An O atom (bonded to 1 Ga and 2 Zn; to 1 In, 1 Ga and 2 Zn without the defect; 3.30 Å from the defect) at an O vacancy (charge +2; the missing O was bonded to 2 In, 1 Ga and 1 Zn; nearest metals In at 2.3 Å, Zn at 2.4 Å, In at 2.4 Å, Ga at 2.7 Å and Zn at 3.2 Å) in a-InGaZnO4 (cooling rate 3 K/ps) was studied in LAK on r²SCAN geometries (remark: such values missed their lab check; a learned potential made the glass), where its ¹⁷O QCC (C_Q) equals -4.88 MHz. Within transition-state theory on ωB97M-V//r²SCAN+rVV10, Si2H6 adsorbed on H-capped silicon (100)-(2×1) surface, one H on each atom of the dimers (1.18 nm² cell, gas at 10 Pa) (remark: not checked against measurements) is found to have a log10 of the equilibrium fractional coverage by the intact molecule at 250 °C, ignoring reactions of -7.4. cleavage of the WF(NH2)–F bond in gas-phase WF2(NH2) was studied in r²SCAN-D4//ωB97X-D3(BJ) (remark: not checked against measurements; a ground state's spin is unsure), where its dissociation energy at 0 K equals 6.16 eV. the decomposition of surface-bound CH2NH2 to surface-bound CHNH2 and hydrogen adatom on Co(0001) was studied in optB88-vdW//rev-vdW-DF2 (remark: not checked against measurements), where its ΔE_rxn (species adsorbed separately) equals 0.04 eV.